DFT results

We ran r²SCAN on GaNTiV (P-3m1, #164) and found that its magnetic moment per atom is 0.0 Bohr magnetons per atom.
When Zn4Cr3Sb(P2O7)4 (P1) is calculated with HSE06 (remark: the magnetic order is undecided), the magnetic moment per atom is 0.1 Bohr magnetons per atom.